DFT results

According to rev-vdW-DF2, HI* dissociation into H* and I* on the Si-terminated (10-11) surface of hexagonal MoSi2 (remark: this method missed its lab check) has an activation energy (Ea) relative to the adsorbed reactant state of 0.03 eV and an energy of the activated complex relative to the reactant in the gas phase of -0.28 eV.
At the LC-ωPBE-D3(BJ)/SMD//B3LYP-D4 level, the oxidative reaction of H2O2 with the Ge–H bond of Ge(SiH3)2F–H (a molecular model of SiGe) in aqueous medium (3 additional explicit water molecules, 1 M etchant, stepwise oxidation) (remark: this method missed its lab check; the change with temperature is unreliable; ωB97M-V's barriers for Ge and SiGe are far above those from measured etch rates) shows a common logarithm of the transition-state theory (TST) rate per bond per second in 1 molar etchant at 80 °C of -12.5.
At the r²SCAN+rVV10 level, a shorted MIM capacitor with a wurtzite AlN(0001) dielectric and Ag(111) electrodes (MFM stack with abrupt interfaces, single-domain FE of 8 cation layers, FCC silver strained to the FE lattice, first layer at the contact with P directed away from the metal) (remark: not checked against measurements; the electrode is strained by up to 5.3%; an electrode reconstructed) shows a local density of states at the Fermi energy in cation plane 1 of 0.0017 per eV per cation, a local density of states at the Fermi energy in cation plane 2 of 0.00060 per eV per cation, a local density of states at the Fermi energy in cation plane 3 of 6e-05 per eV per cation, a local density of states at the Fermi energy in cation plane 4 of 8.1e-06 per eV per cation, a local density of states at the Fermi energy in cation plane 5 of 5.5e-05 per eV per cation and a local density of states at the Fermi energy in cation plane 6 of 0.00035 per eV per cation.
At the ωB97M-V/SMD//B3LYP-D4 with 12 explicit outer waters plus a DLPNO-CCSD(T) correction found without them level, [Rh(H2O)6]³⁺(aq) ⇌ [Rh(OH)(H2O)5]²⁺(aq) + H⁺(aq) (remark: the same calculation in ωB97M-V/SMD missed its lab check; the method's mean absolute error on like measurements is 1.9 log units) shows an acid ionization constant (pK_a) at 25 °C of -0.8.